Computed values

r2SCAN gives an Ag2CdGeS4(1 0 0) slab [I-42m] (film thickness 5.6 Å) an ionisation energy of 6.08 eV.

r2SCAN+D3(BJ)-ATM gives a ScBi2S4Cl(0 1 0) slab [C2/m] (film thickness 9.8 Å) an ionisation energy of 5.97 eV.

LDA gives a CsO3Cl(11-20) slab [R3m] (film thickness 12.7 Å) an ionisation energy of 6.60 eV.

HSE06 predicts that a sheet of CrSiTe3 [R-3] (1 layer thick) has an ionisation energy of 5.33 eV.

r2SCAN gives a BaV2O6(0 1 0) slab [P21/c] (film thickness 7.9 Å) an ionisation energy of 6.70 eV.

PBEsol gives a BaCaS2(11-20) slab [P63/mmc] (film thickness 6.2 Å) an ionisation energy of 3.79 eV.

HSEsol gives an YScN2(1 1 0) slab [I41/amd] (film thickness 6.6 Å) an ionisation energy of 3.62 eV.

PBEsol gives the (11-20) surface of Hf2TiSiC4 [P3m1] (8.5 Å film) an ionisation energy of 3.65 eV.